DFT-PBEsol gives the band of the symmetric C-H stretch of CH3 bonded to C (2 modes per cell) at the reacting site after the step O-H* + SiMe3(NEt2) → O-SiMe2(NEt2)* + CH4 on amorphous SiO2 slab bearing 4.1 OH per square nanometer of surface (cell covering 1.5 square nanometres) (remark: one small patch, and a learned potential made the glass; the product may have lower forms) a mean length of the bonds involved in the stretch of 1.103 Å.